DFT results

Hf2TiSe6 in C2/m by r2SCAN+rVV10 shifted to the HSE06 gap → calculated energy difference ΔE (absorption onset minus band gap) 0.14 eV, direct optical absorption onset E_onset at 10 μm⁻¹ 1.59 eV, direct optical absorption coefficient α at λ = 589 nm 19 per μm, maximum theoretical PV efficiency for a 0.5-micrometer-thick absorber (direct absorption only) 16.5 %
TiMnAs in Pnma by r2SCAN meta-GGA (remark: metallic, and in good metals electrons carry most of the heat) → Pugh's ductility index (B/G) 1.38, P-wave velocity V_P 5.77 km s⁻¹, transverse acoustic velocity 3.51 km s⁻¹, Debye-averaged speed of sound 3.87 km s⁻¹, Debye temperature T_D 472 K, κ_min 1.2 W/(m K)
La3Rh8In in R3m by r2SCAN meta-GGA → absorptive part of the interband relative permittivity at 3 eV 16, absorptive part of the interband relative permittivity at 5 eV 9.7
HfTa2Mo in P4/mmm by r2SCAN meta-GGA → real part of the relative permittivity at 633 nm 1.8, Im(ε) at 633 nm 24
Pb2YTaO6 in C2/m by r2SCAN meta-GGA → formation energy relative to the convex hull 54 meV/atom, E_coh 6.06 eV per atom, mass density 9.01 g/cc, DFT+SOC formation energy -2.517 eV per atom
Zr3NbN4 in R-3m by r2SCAN meta-GGA → unscreened intraband plasma energy 7.50 eV, lowest of the three principal unscreened plasma energies 6.53 eV, lowest plasmon frequency 3.45 eV, width Δ(ħω) of the transparency band above the plasmon 0.00 eV, plasmonic figure of merit −ε′/ε″ at 633 nm 4.9, solar absorptance of an opaque sample 14 %
Mn3Pt in Pmmn by r2SCAN meta-GGA → Mn 3d partial density of states at the Fermi level per eV per Mn atom 0.24, Pt 5d partial density of states at the Fermi level per eV per Pt atom 0.083
PdPt14Sn in Amm2 by r2SCAN meta-GGA → density of states at the Fermi level with spin-orbit coupling 1.35 per eV per atom
Y5In2Si in Pbam by r2SCAN meta-GGA → elastic stiffness constant C11 45.4 GPa, elastic stiffness constant C12 36.9 GPa, elastic stiffness constant C13 60.0 GPa, elastic stiffness constant C22 107 GPa, elastic stiffness constant C23 38.0 GPa, elastic stiffness constant C33 118 GPa
Y2MgTe3 in R-3c by r2SCAN+rVV10 → yttrium electric field gradient (V_zz) -3.75 ×10²¹ V/m², asymmetry parameter η of the Y EFG tensor 0.00, magnesium electric field gradient (V_zz) -1.03 ×10²¹ V/m², asymmetry parameter η of the Mg EFG tensor 0.00, Mg quadrupolar coupling magnitude 4.95 MHz, highest Mg NQR frequency 1.48 MHz
Rb2SeBr4 in I4/mmm by r2SCAN+rVV10 → in-plane (ab) hole effective mass 5.2 m_e
Hf3Pd2N in Cmmm by r2SCAN meta-GGA → n(Hf 5d) per atom summed over filled states 2.7, mean energy of the filled hafnium 5d states measured from the Fermi level -2.73 eV, n(Pd 4d) per atom summed over filled states 9.2, mean energy of the filled palladium 4d states measured from the Fermi level -3.71 eV, n(N 2p) per atom summed over filled states 4.1, mean energy of the filled nitrogen 2p states measured from the Fermi level -5.27 eV
MgFeRh4Zn2 in P4/mmm by r2SCAN meta-GGA → largest local spin moment inside an integration sphere 3.39 Bohr magnetons
K2NaIrBr6 in R-3 by r2SCAN+rVV10 → effective mass of electrons 1.10 m_e
Sr3Al4Ge2 in P-62m by r2SCAN meta-GGA → density of states at the Fermi level 0.36 per eV per atom
C7H4EuO5P in Pna21 by r2SCAN+rVV10 → electron density-of-states effective mass 14 m_e, 300 K effective density of conduction-band states N_C 1.3e+21 per cm³, gap to the next-higher conduction band in the same spin channel 0.00 eV, E_CBM(opposite spin) − E_CBM 3.41 eV, valence-band hole effective mass 2.5 m_e, hole DOS effective mass 6.5 m_e